DFT results

Task: estimate the HSE06 result for N on S's site next to Re on Mo's site in 2H-MoS2 [P63/mmc] (2H polytype, at the measured lattice, charge 0, Cs symmetry).
Answer: bond length N-Re (at the defect) 2.010 Å